1. Ti3NbN4 (P4/mmm, #123): GFN1-xTB (tight binding) volume per atom 8.6 Å3/atom
2. NbN (P63mc, #186): PBEsol min. optical phonon freq. at Γ (imag. as negative) 97.66 1/cm
3. Li2AgGe (F-43m): PBEsol crystallographic density D_x 5.467 g cm⁻³, average nearest-neighbor distance 2.677 angstrom, cell parameter a 6.181 angstrom, mean distance between the silver site and the 8 closest atoms 2.677 angstrom
4. rocksalt PbSe, at 2 gigapascals: GW (G₀W₀@PBEsol) calculated lowest direct bandgap 0.595 eV; vs experimental value: PbSe (rocksalt, Fm-3m) at ambient pressure: smallest direct gap 0.29 eV (300 K)